Computed values

scheelite-type CaMoO4 (I41/a) / LAK / electron effective mass: 2.57 m_e
BaPb3O4 (Cmmm) / vdW-DF2 (remark: doubtful) / electron effective mass: 0.23 m_e
C16H10HgN4O2 (P-1) / vdW-DF-cx / electron effective mass: 1.07 m_e
C2H3N (P21/c) / vdW-DF2 / electron effective mass: 2.53 m_e
KAu2P (I-42d, No. 122), -1.5% biaxial strain in the (001) plane / vdW-DF-C09 (remark: doubtful) / electron effective mass: 0.14 m_e
Ne (P63/mmc) / rVV10 / electron effective mass: 0.77 m_e [measured: Ne (solid, Fm-3m): electron mass 0.5 m_e (from Wannier series of methyl iodide impurity, impurity absorption spectra)]
Cu4ScInAl2S4Se4 (C2, No. 5), +2% biaxial strain in the (100) plane / DFT-PBEsol / electron effective mass: 0.15 m_e
orthorhombic YCrO3, +0.8% uniaxial strain along [100] / r²SCAN+rVV10 (remark: not the ground state; doubtful: the result may have an error that comes from the set-up or the analysis) / electron effective mass: 1.61 m_e
Y2S2Te (I4/mmm) / DFT-PBEsol / electron effective mass: 0.23 m_e
C24H15NF6O8S8 (P-1) / r²SCAN+D3(BJ) (remark: doubtful: the cell isn't fully relaxed) / electron effective mass: 3.97 m_e
Pb2NiF6 (P-3m1) / DFT-HSE06 / electron effective mass: 0.76 m_e
C2H3AgClN (P2_1/m, No. 11), at 4.5 GPa / r²SCAN+D3(BJ) / electron effective mass: 1.63 m_e
BaSrCa2Sb2O (I4mm, No. 107) / SCAN / electron effective mass: 0.20 m_e
LuInCu2Te4 (P2/m, No. 10) / mBJ (remark: doubtful) / electron effective mass: 0.18 m_e
A-La2O3, +3% shear strain between [1-100] and [0001] / r²SCAN+SOC (remark: doubtful) / electron effective mass: 1.33 m_e
BaAs (P-6m2, No. 187) / AK13 / electron effective mass: 0.31 m_e
C10H2F4O2S (P-1, No. 2) / PBEsol+D3(BJ) / electron effective mass: 1.10 m_e
Ca2NbN3 (C2/c, No. 15) / DFT-PBEsol (remark: doubtful) / electron effective mass: 1.07 m_e
fcc Ar / rMGGAC / electron effective mass: 0.62 m_e [measured: electron mass 0.45 m_e (solid, from Wannier series of CH3I impurity, impurity exciton spectra)]
CH4N2Se (P4/nmm, No. 129), at 1 GPa / GLLB-SC / electron effective mass: 0.96 m_e
Mg4SSe2Te (C222, No. 21), +1.6% uniaxial strain along [001] / DFT-r2SCAN / electron effective mass: 0.23 m_e
Na2LaSbTe3S (Pm) / rVV10 (remark: doubtful) / electron effective mass: 0.25 m_e
C10H6Ga2F4N4 (C2/m) / r²SCAN+D3(BJ) (remark: doubtful: it relaxed to a cell whose proportions differ from the given one's by over 8%) / electron effective mass: 3.12 m_e
NaScAg2Cl6 (R3, No. 146), at 6 GPa / DFT-r2SCAN (remark: doubtful) / electron effective mass: 2.70 m_e